Simulation summary

compound, space group, system, functional, remark, result
HfZrRuSi2, C2/m, -, mBEEF, -, N(E) within ~0.4 eV of E_F 0.455 states/eV per atom
Ir7Zn, "Fm-3m, No. 225", "neutral iridium-on-zinc antisite, 32-atom simulation cell", HISS, doubtful, N(E) within ~0.4 eV of E_F 0.495 states/eV per atom
Ca2Pt3Cu, "R-3m, No. 166", "cobalt at the copper position, on 1 of 4 sublattice sites", optB88-vdW, -, N(E) within ~0.4 eV of E_F 0.563 states/eV per atom; near-E_F spin polarization -14.01 %; total spin magnetic moment of the cell 2.102 μ_B; maximum spin magnetic moment on a single atom 1.499 μ_B
monoclinic BaIrO3, C2/m, "Cu substituting for Ir (site 2 of 4), 1 in 6", r2SCAN, -, N(E) within ~0.4 eV of E_F 0.365 states/eV per atom; near-E_F spin polarization -42.62 %; total spin magnetic moment of the cell 5.995 μ_B; maximum spin magnetic moment on a single atom 0.830 μ_B
HfZr2TiN4, "P-6m2, No. 187", "tungsten at the titanium position, on 1 of 4 sublattice sites", BLYP, -, N(E) within ~0.4 eV of E_F 0.334 states/eV per atom
cubic Laves phase YbNi2, -, "neutral nickel-on-ytterbium antisite, 24-atom simulation cell", r2SCAN, 4f moments left out, N(E) within ~0.4 eV of E_F 0.808 states/eV per atom; near-E_F spin polarization -36.53 %; total spin magnetic moment of the cell 4.246 μ_B; maximum spin magnetic moment on a single atom 0.623 μ_B
VCo3Si5, I-4m2, -, HSE06, -, N(E) within ~0.4 eV of E_F 0.260 states/eV per atom
CaCo3V4O12, Im-3, -, LDA, -, N(E) within ~0.4 eV of E_F 0.997 states/eV per atom; near-E_F spin polarization -42.02 %; maximum spin magnetic moment on a single atom 1.565 μ_B
Ca2Pt3CuAl4, P-4m2, "neutral Al-on-Pt antisite (4-fold site), 30-atom cell", vdW-DF3-opt1, -, N(E) within ~0.4 eV of E_F 0.478 states/eV per atom
Co3Ni4, "I4/mmm, No. 139", "silver at the nickel position (site 2 of 2), Ag doping level: 5%", PBEsol, -, N(E) within ~0.4 eV of E_F 1.164 states/eV per atom; near-E_F spin polarization -63.18 %; total spin magnetic moment of the cell 36.24 μ_B; maximum spin magnetic moment on a single atom 1.734 μ_B
L11 PtCu, "R-3m, No. 166", -, PBEsol, -, N(E) within ~0.4 eV of E_F 0.543 states/eV per atom
TiPt3Se8, "P-3m1, No. 164", -, rVV10, -, N(E) within ~0.4 eV of E_F 0.352 states/eV per atom